Calculated properties

## amorphous In-Ga-Zn oxide (In:Ga:Zn = 2:3:1), Ga atom (bonded to 4 O at 1.77 to 1.87 Å), defect-free, quenched sample 7
LAK on r²SCAN geometries results
remark: such values missed their lab check; a learned potential made the glass
⁷¹Ga quadrupolar coupling constant C_Q: 20.7 MHz

## zinc-blende GaP (F4̄3m), P-site vacancy, spin magnetic moments of 0 and 1 μB in charge states +1 and 0, respectively
HSE results
remark: one charge is never the lowest (negative U); such barriers missed their lab check, and real ones can be far lower
Marcus barrier for electron capture in charge state +1: 0.17 eV
Marcus barrier for hole capture in charge state 0: 0.47 eV

## bare wurtzite ZnO(10-10), O atom (bonded to H and C; donating an H bond to O) of intact adsorbed HCOOH, coverage 0.75 per nm²
r²SCAN ΔSCF on r²SCAN+rVV10 geometries results
remark: at best metastable, as a reacted form is lower
binding energy Eb of the oxygen 1s level with respect to the vacuum level of the surface without adsorbates (calibrated to one measured line): 537.93 eV
binding energy offset of the oxygen 1s photoemission peak from the substrate's own peak: 2.46 eV
O 1s BE shift from the substrate line (initial-state part only): 1.03 eV
O 1s core-level shift from the substrate line (final-state part only): 1.43 eV

## monoclinic ZrO2 (P21/c), N on O's site next to Nb on Zr's site, charge +1, spin 1/2, on the O site with 3 Zr at a mean 2.09 Å, about C1 symmetry, nucleus: Zr with 6 O at 2.03 to 2.27 Å and 1 N at 2.25 Å, 2.25 Å from the atom with the most spin
HSE results
remark: hardly checked against measurements for such a metal; this charge is never the stable one; the isotropic part is numerically unsure by about 3 MHz; the isotropic part lacks core polarization
⁹¹Zr principal hyperfine coupling constant of smallest magnitude: 7.40 MHz
zirconium-91 principal hyperfine coupling (intermediate in magnitude): 8.10 MHz
A(⁹¹Zr) principal value (largest in magnitude): 9.23 MHz

## polar orthorhombic (Pca21) HfO2 with Ba on 3.12% of the cation sites and Ta on 6.25% of the cation sites, stress-free, one quasi-random Hf29Ta2BaO64 cell
GGA-PBEsol results
remark: not checked against measurements
mean high-frequency relative permittivity: 5.21

## CN₄Si₂ (Aea2), Ca dopant on a Si site
DD-RSH-CAM results
shortest Ca–N separation, defect charge -1: 2.24 Å
Ca displacement from the ideal lattice site, charge state -1: 0.97 Å
shortest Ca–N separation, defect charge -2: 2.23 Å
Ca displacement from the ideal lattice site, charge state -2: 0.73 Å

## Si₂W (I4/mmm), vacancy-mediated migration of Bi, substitutional on the Si site, paired with a Si vacancy, chemical potentials limited by the elemental phases or spontaneous vacancy formation, competing compounds neglected
r²SCAN results
remark: this method missed its lab check; may not be converged with the cell's size; diffusion in real samples may be far faster
activation energy of diffusion with equilibrium vacancies, W-rich: 1.40 eV
activation energy of diffusion with equilibrium vacancies, Si-rich: 1.87 eV

## amorphous In-Zn oxide (In:Zn = 5:1), O atom (of a hydroxyl; neighbours Zn at 2.04 Å (which has 4 O), In at 2.25 Å (6 O), In at 2.37 Å (6 O); H at 0.969 Å; 0.97 Å from the defect) at interstitial H (charge +1; as a hydroxyl; nearest metals Zn at 2.3 Å, Zn at 2.3 Å, In at 2.5 Å, In at 2.6 Å and In at 2.7 Å), 1 eV broadening, energy scale calibrated to ZnO's measured peak
r²SCAN with a full core hole results
remark: such values missed their lab check; a learned potential made the glass
X-ray absorption onset E_onset at the O K edge (0.25 Mb criterion): 533.46 eV
spectral centroid Ec of the oxygen K-edge absorption in the range 528 to 548 eV: 539.06 eV
oxygen K-edge absorption peak energy (1st of 2 peaks): 535.6 eV
photon energy of O K-edge absorption peak 2 of 2: 539.4 eV

## SiCl adsorbed on C-precovered (8.9 nm⁻²) Si-terminated Mo₃Si(110), periodic surface cell of 1.35 square nanometres
optB88-vdW//rev-vdW-DF2 results
remark: the same calculation in rev-vdW-DF2 missed its lab check on clean surfaces; the surface itself rearranges; the layer rearranges into a higher form than its reference, and a lower one may exist; may include a further rebuilding of the surface; the clean surface was searched harder than the layer
change in adsorbate binding energy from the clean surface (positive = weakened, negative = strengthened): 0.62 eV

## wurtzite AlN (P6₃mc), Si dopant on an Al site paired with an Al-site vacancy, charge -1, spin 1/2, about C1 symmetry, nucleus: Al with 4 N at 1.87 to 1.90 Å, 1.87 Å from the atom with the most spin, the higher in isotropic coupling's size of 2 such
PBEsol on HSE06 geometries results
e²qQ/h of ²⁷Al: 3.92 MHz
net spin within the atom's Voronoi cell: 0.000 electrons

## HfO₄Si (I4₁/amd), F dopant on an O site paired with a Ti dopant on a Hf site, charge -1, spin 1, about Cs symmetry, nucleus: O with 1 Si at 1.60 Å, 1 Hf at 2.17 Å and 1 Ti at 2.19 Å, 2.19 Å from the atom with the most spin, mean of 2 alike
HSE results
¹⁷O A-tensor eigenvalue of smallest magnitude: 2.38 MHz
intermediate-magnitude principal value of the ¹⁷O hyperfine tensor: 3.00 MHz
¹⁷O principal hyperfine coupling constant (largest in magnitude): 4.00 MHz
core spin-polarisation contribution to A_iso(¹⁷O): 0.06 MHz

## Ge(110) surface with each topmost Ge atom bonded to one H atom, etch step (*Ge)(*GeH)2Ge• + CH3Cl(g) → (*Ge)(*GeH)2GeCl + CH3(g) (the dangling bond taking Cl from CH3Cl), lateral cell size: 1.36 nm²
HSE06-D3(BJ)//r²SCAN+rVV10 with a ωB97M-V cluster correction results
remark: not checked against measurements
ΔE_ads prior to reaction (< 0 when bound): -0.23 eV
overall reaction energy (isolated reactants to isolated products): -0.05 eV
final-state energy relative to the separated reactants (products still adsorbed): -0.19 eV
energy required to desorb the volatile reaction product: 0.14 eV

## monoclinic HfO2 (P21/c), Sc on Hf's site next to interstitial Cu, charge -1, spin 1/2, about C1 symmetry, nucleus: Hf with 7 O at 2.03 to 2.28 Å, 4.35 Å from the atom with the most spin
DD-PBE0 on HSE06 geometries results
remark: this charge is never the stable one
net spin within the atom's Voronoi cell: 0.018 electrons

## amorphous 1:2:1 indium-gallium-zinc oxide, O atom (bonded to 1 In, 1 Ga and 2 Zn; 3.42 Å from the defect) at an O vacancy with one H 3.9 Å away (charge -1; as H on metal; the missing O was bonded to 1 In, 2 Ga and 1 Zn; the metals nearest to the vacant site are Ga at 1.8 Å, In at 2.0 Å, In at 2.2 Å, Zn at 2.5 Å and In at 3.2 Å)
r²SCAN results
remark: not checked against measurements; a learned potential made the glass; the structure isn't a minimum in HSE06; metals trap two of the electrons, and in HSE06 such forms are almost never as stable as charge +1; without the cell's charged background, about 0.2 eV higher per unit of positive charge; with the core hole its sign may differ
initial-state O 1s core-level shift (CLS) from the mean O binding energy in the defect-free film: 0.59 eV
initial-state O 1s core-level shift (CLS) from the same atom's binding energy in the pristine structure: 0.38 eV

## bare a-InGaZnO₄ surface, recoil ejection of O from the surface, outward normal kick, O site with 1 O-Zn and 2 O-Ga bonds to the surface, 0.90 Å down from the uppermost atom, 1.16 nm² surface cell at 0 K
RPBE on r²SCAN geometries results
remark: not checked against measurements; a learned potential made the glass
unrelaxed removal energy of neutral O (all atoms fixed): 6.55 eV

## ZnSnO₃ (amorphous), reaction Sn-O + NH3 → Sn-NH2 + H-O of one molecule with one Sn-O bond, tin–oxygen bond of 2.06 Å taken as representative, attacked tin with 6 O neighbours, leaving oxygen bonded to 2 Zn and 2 Sn at 91°, 98° and 104° to the bond, with the molecule nearby before it reacts
r²SCAN+rVV10 results
remark: a learned potential made the glass; other bonds change too
distance between the attacked Sn and the leaving O: 2.06 Å
distance between the attacked Sn and the N of the molecule: 3.15 Å
distance between the N of the molecule and the transferred H: 1.01 Å
internuclear distance r from the migrating H to the leaving-group O: 2.03 Å

## uncovered (111) face of rhodium, surface Rh atom (bonded to 9 Rh, and to Cu of the adsorbate; level with the adsorbate-free surface's top heavy atom; one of 3 alike) beside the adsorbed product of the step Cu(acac)2 → Cu(acac)* + acac*, θ = 1.01 nm⁻²
PBEsol ΔSCF on r²SCAN+rVV10 geometries results
remark: its lab check passed, but had no case like this; the product may have lower forms
Rh 3d5/2 binding energy (referenced to the Fermi level, calibrated to one measured line): 306.89 eV
binding energy offset of the rhodium 3d5/2 photoemission peak from the substrate's own peak: -0.33 eV

## a-InGaO (In:Ga = 2:1), Ga atom (bonded to 6 O; 3.55 Å from the defect) at an O vacancy (charge +2; the missing O was bonded to 2 In and 1 Ga; nearest metals In at 2.2 Å, In at 2.2 Å, Ga at 2.9 Å, In at 3.1 Å and Ga at 3.2 Å)
r²SCAN results
remark: such values missed their lab check; a learned potential made the glass
⁷¹Ga quadrupolar coupling constant C_Q: 18.4 MHz
EFG asymmetry parameter η: 0.49

## the aqueous cleavage of the Si-O bond of Si(OH)3-OH by HF, 6 further explicit waters, etchant at 1 mol/L, associative path
PBE0-D3(BJ)/SMD//B3LYP-D4 results
remark: this method missed its lab check; in ωB97M-V/SMD it lies below a neighboring minimum, so is no barrier from that side
G(TS2) − G(separated reactants) for H transfer at 25 °C: 32.7 kJ/mol

## near-interface Si vacancy in a pseudomorphic Si₀.₅Ge₀.₅/Si(001) heterostructure, 4.8 Å on the Si side of interface 1, site bonded to 4 Si atoms
HISS results
remark: one site in one model; the same calculation in HSE06 missed its lab check
U_eff = E(q+1) + E(q−1) − 2E(q) at q = 0: 0.41 eV
U_eff = E(q+1) + E(q−1) − 2E(q) at q = -1: 0.27 eV

## Co(0001) with 1.2×10¹⁴ F/cm² on its terrace, etch step *CoF + *F → CoF2(g) (the Co is an adatom, and takes F from the terrace), in-plane supercell area: 0.84 nm2
RPBE//r²SCAN+rVV10 results
remark: not checked against measurements; its electronic state is in doubt; the open-shell product is less sure; the product is barely a minimum
reaction energy of the product desorption step: 1.35 eV

## Al(N(CH3)2)2I adsorbed on Al/Cu-terminated η2-CuAl(001) (axes b < c < a)
rev-vdW-DF2 results
shortest Al_ads–Al_surf distance: 2.56 Å
minimum bond length from adsorbed-species nitrogen to surface aluminum: 2.01 Å
adsorbate Al–N bond length: 2.00 Å
adsorbate C–N bond length: 1.49 Å
adsorbate Al–I bond length: 2.60 Å

## hydrogen interstitial defect in a-In-W-O, In/W = 14/1, 156-atom cell, configuration 5
HISS + transition-state theory with r²SCAN prefactors results
remark: a learned potential made the glass; the activation energy is too high, to judge by measurements on In-Ga-Zn oxides
Ea(D) of the defect (q = +1, 100–400 °C): 1.46 eV
log10 of the pre-exponential factor of the diffusion coefficient in cm²/s, q = +1, from 100 to 400 °C: -0.8

## MgO₂Zn (Pmc2₁), Ru dopant on a Mg site, ordered alloy
HSE results
no-phonon line energy for hole trapping by the defect in charge state 0: 2.74 eV
E_rel (h⁺ capture at q = 0): 0.96 eV
mean energy of the phonons coupled to hole capture by a centre of charge 0: 60 meV
lower bound on the Huang–Rhys factor S for hole capture in charge state 0: 16.1
classical barrier for nonradiative hole capture in charge state 0: 0.82 eV
PL peak position for radiative hole capture by the 0 charge state: 1.77 eV

## gaseous SiBrI, name: bromoiodosilylene
binary-encounter-Bethe (BEB) theory on G0W0 levels//ωB97X-D3(BJ) results
remark: not checked against measurements
Maxwell-averaged electron ionisation rate coefficient ⟨σv⟩ at Te = 2 eV: 6.9e-16 m³/s
Maxwell-averaged electron ionisation rate coefficient ⟨σv⟩ at Te = 3 eV: 5e-15 m³/s
Maxwell-averaged electron ionisation rate coefficient ⟨σv⟩ at Te = 5 eV: 2.8e-14 m³/s
Maxwell-averaged electron ionisation rate coefficient ⟨σv⟩ at Te = 10 eV: 1.2e-13 m³/s

## Si(100)-2×1 with the dangling bond of every dimer atom saturated by one H, etch step (*Si)2(*SiH)CF + HF(g) → (*Si)2CHF + *SiHF (HF breaking the C-Si dimer bond; C in place of the reacting Si atom), lateral cell size: 1.18 nm²
transition-state theory on rev-vdW-DF2//r²SCAN+rVV10 results
remark: r2SCAN+rVV10 missed its lab check on barriers
log₁₀ of the surface reaction rate constant k (s⁻¹) from the adsorbed state at 25 °C: -13.6
log₁₀ of the surface reaction rate constant k (s⁻¹) from the adsorbed state at 250 °C: -2.2
log₁₀ of the surface reaction rate constant k (s⁻¹) from the adsorbed state at 600 °C: 3.8

## Si₃H₈ adsorbed on Co/Si-terminated CoSi(100) precovered with 1.9 ethylcyclopentadienyl groups per square nanometre, periodic surface cell of 1.56 square nanometres
RPBE//rev-vdW-DF2 results
remark: the same calculation in rev-vdW-DF2 missed its lab check on clean surfaces; it may split as it lands; an adsorbate has partly split; an adsorbed state may be short-lived; the clean surface's cell may differ in width
change in adsorbate binding energy from the clean surface (positive = weakened, negative = strengthened): 0.85 eV

## Si-for-Hf substitution at the (010)-plane 180° ferroelectric domain wall in o-phase (Pca2_1) Hf₀.₅Zr₀.₅O₂, tetragonal-preserving, in-register wall, planar cation ordering alternating along c, -2% biaxial strain normal to the polar direction, q=0, defect at (0, 0, 0) in non-polar parent coordinates, wall area per defect 53 Å²
HSE06 on r²SCAN+rVV10 geometries results
remark: not checked against measurements
absolute energy difference between the two domains: 0.003 eV

## Zn(C₂H₅)₂ on Ir(111) in the presence of preadsorbed acac (3.1 ligands/nm²), 1.61 nm² cell, acac: acetylacetonate
RPBE//rev-vdW-DF2 results
remark: the layer has a lower arrangement that the search missed; the search may have missed a lower arrangement of the layer; a rough estimate, and no saddle
molecular penetration barrier of the covering layer, gas-phase reference: 0.81 eV

## amorphous 2:1:2 indium-gallium-zinc oxide, O atom (bonded to 1 In and 2 Ga; 3.64 Å from the defect) at interstitial H (charge +1; as a hydroxyl; nearest metals In at 2.6 Å, Zn at 2.7 Å, In at 2.7 Å, Ga at 2.7 Å and In at 3.0 Å)
r²SCAN results
remark: such values missed their lab check; a learned potential made the glass
¹⁷O quadrupole coupling C_Q (eQV_zz/h): 5.15 MHz
EFG asymmetry parameter η: 0.57

## clean Ta(110) single-crystal surface, ordered monolayer of the carboxylic acid C8H8O2 (R-COOH → RCOO* + ½ H2, R = benzyl), 2-molecule cell, 4.35 molecules/nm²
rev-vdW-DF2 results
remark: not checked against measurements; a carboxylate has bent over, and binds through its carbon too
energy change per molecule on reaction of the gas with the uncoated surface (negative if energy is released): -3.63 eV
area-normalized reaction energy with respect to the uncoated substrate and the vapor (negative values favorable): -15.8 eV/nm²

## ZrSiO₄ (amorphous), one triplet O2 molecule
r²SCAN+rVV10 results
remark: not checked against measurements; a learned potential made the glass; the search can miss sites where the gas takes an electron or reacts
median over 5 cells of the minimum solution energy (relative to the free gas, negative if bound): 0.02 eV
incorporation energy with zero-point correction at the most stable site (from the free gas, negative if exothermic, median over 5 cells): 0.07 eV